HfFeIn5 (space group Pmmm), neutral Hf vacancy, 28-atom cell, from the pure elements / r²SCAN / formation energy: -0.1 eV
Zr₄InTe₈ (space group R3̄m), neutral Te vacancy (VTe) (3-fold site), 26-atom cell, from the pure elements / GGA-PBEsol / formation energy: 2.8 eV
TiCoAl (space group I4mm), neutral Co vacancy (VCo), 27-atom cell, from the pure elements / r²SCAN+rVV10 / formation energy: 1.3 eV
Sc₃Co₂Al₄ (space group P6̄), neutral Co antisite on the Al site (CoAl) (11-fold site), 27-atom cell, from the pure elements / SOGGA (remark: doubtful: it includes the strain energy of another functional's geometry) / formation energy: 0.9 eV
La₃Au₃Zn₈ (space group P1̄), neutral Zn antisite on the La site (ZnLa) (17-fold site), 28-atom cell, from the pure elements / GGA-PBEsol / formation energy: 2.5 eV
TiTa3V8 (space group P3m1), neutral Ta vacancy (next to 1 Ta, 3 Ti and 12 V), 36-atom cell, from the pure elements / HSE (remark: doubtful: it includes the strain energy of another functional's geometry) / formation energy: 5.5 eV
Ba₆RhSb₂ (space group P31m), neutral interstitial N (Nᵢ), 27-atom cell, from the pure elements / GGA-PBEsol / formation energy: -1.4 eV
Sc₃Ru₂Ni (space group P4/mmm), neutral interstitial H (Hᵢ), 24-atom cell, from the pure elements / HSE (remark: doubtful: it includes the strain energy of another functional's geometry) / formation energy: -0.8 eV
Ta₂MoGe₂Si₄ (space group C2), neutral Si vacancy (VSi) (next to 2 Ge, 3 Mo, 3 Si and 2 Ta), 27-atom cell, from the pure elements / GGA-PBEsol / formation energy: 1.8 eV
MgCd₂ZnSe₄ (space group Pm), neutral Se vacancy (VSe) (next to 1 Cd, 1 Mg and 2 Zn), 32-atom cell, from the pure elements / GGA-PBEsol / formation energy: 3.2 eV
Hf₂GaC (space group R3̄m), neutral Hf vacancy (VHf), 28-atom cell, from the pure elements / PET-OMat-S (machine-learned potential) / formation energy: 4.6 eV
LaZnAl (space group Imm2), neutral La vacancy (site 1 of 2), 24-atom cell, from the pure elements / r²SCAN / formation energy: 2.7 eV
Sc4SbTe3 (space group I4/mmm), neutral Sc interstitial, 32-atom cell, from the pure elements / PET-MAD-S 1.6 (machine-learned potential) / formation energy: 3.1 eV
Ti₃AuN (space group Pm3̄m), neutral Au vacancy (VAu), 35-atom cell, from the pure elements / MACE-MPA-0 (machine-learned potential) / formation energy: 3.2 eV
Ti₅Ge₃ (space group Fmmm), neutral interstitial H (Hᵢ), 32-atom cell, Ti-rich / r²SCAN+D3(BJ)-ATM / formation energy: -1.1 eV
TiNi₂Al (space group P6₃/mmc), neutral Ni antisite on the Ti site (NiTi), 32-atom cell, from the pure elements / MACE-MPA-0 (machine-learned potential) / formation energy: 1.7 eV
Hf₃ZrS₄Se₄ (space group P2/m), neutral Se vacancy (VSe) (next to 1 Hf and 2 Zr), 24-atom cell, from the pure elements / r²SCAN+rVV10 (remark: doubtful: it includes the strain energy of another functional's geometry) / formation energy: 3.8 eV
MnCu₄In (space group P6₃mc), neutral Cu antisite on the Mn site (CuMn), 36-atom cell, from the pure elements / MACE-MPA-0 (machine-learned potential) / formation energy: 0.2 eV
MgCdZnS3 (space group Cm), neutral S vacancy (next to 2 Cd, 1 Mg and 1 Zn), 36-atom cell, from the pure elements / GGA-PBEsol / formation energy: 2.9 eV
Ba₂Ag₄Bi₃Sb (space group P4̄m2), neutral Ba vacancy (VBa), 30-atom cell, from the pure elements / HSE (remark: doubtful: it includes the strain energy of another functional's geometry) / formation energy: 4.0 eV
Sc2Rh5P2 (space group P4/mmm), neutral Sc-on-P antisite, 36-atom cell, from the pure elements / PET-OMat-S (machine-learned potential) / formation energy: 2.3 eV
Rb₂PdPtO₄ (space group Pm), neutral Pt vacancy (VPt), 32-atom cell, from the pure elements / GGA-PBEsol (remark: doubtful: it relaxed to a cell whose proportions differ from the given one's by over 8%) / formation energy: 3.1 eV
HfCu8In3 (space group P1), neutral Cu-on-In antisite (next to 12 Cu and 4 In), 36-atom cell, from the pure elements / GGA-PBEsol / formation energy: 0.2 eV
La₅Ir₂Sb (space group Fmmm), neutral Sb vacancy (VSb), 32-atom cell, from the pure elements / HSE (remark: doubtful: it includes the strain energy of another functional's geometry) / formation energy: 3.5 eV